Simulation summary

Formula & Space group & System & Functional & Result \\
\hline
AgBiCa2S4 & P21/m & - & HSE06 & calculated lowest direct bandgap 2.32 eV \\
In5NaS4Se4 & F-43m & - & r2SCAN+rVV10 & energy relative to the most stable decomposition products 8 meV atom⁻¹ \\
TlSO2Br & Pmmn & - & r2SCAN+rVV10 & magnetic moment per atom 0.0 μB/atom \\
BaS3Sn & Pnma & - & HSEsol & calculated band gap 1.7 eV \\
Br3Cs4NiO2 & P21/m & double counting: following, kelvin: 600 & PBEsol+DMFT at 600 K, paramagnetic & charge gap of the paramagnetic DMFT solution 1.7 eV; largest long-lived local moment of the paramagnet along a single axis from dynamical mean-field theory 1.1 μ_B; maximum DMFT instantaneous local moment √⟨m_z²⟩ 1.35 μ_B \\
CaMn2O5 & Cmcm & - & r2SCAN+U & magnetic moment per atom 0.8 μB/atom \\
AsFeNTh & P4/nmm & - & r2SCAN linear response, Monte Carlo & Néel temperature from linear-response theory 223 K \\
Br9Cs3Mo2 & R3m & - & r2SCAN+U+rVV10 & max. atomic moment 2.23 μ_B; J_s 0.00 T; energy advantage of parallel spin alignment over the best alternative arrangement -32 meV per magnetic atom \\
Ba2ClNi2 & P-6m2 & - & r2SCAN & crystallographic density D_x 5.24 g cm⁻³; energy relative to the most stable decomposition products 23 meV atom⁻¹; atomization energy per atom 3.81 eV atom⁻¹; density of states at the Fermi energy 0.28 per eV per atom \\
SrPtSb-type AsBaPt & - & - & r2SCAN & bulk modulus B 75 GPa \\
BF6KRb2 & Fm-3m & - & HSE06 & calculated lowest direct bandgap 8.86 eV \\
Be2PRbS & P3m1 & - & r2SCAN & calculated lowest direct bandgap 1.62 eV \\